r2SCAN+rVV10 predicts that cubic Cs$_{2}$BiTaO$_{6}$ [Fm$\bar{3}$m, No. 225] has a net magnetization of 0.00 μ_B/atom.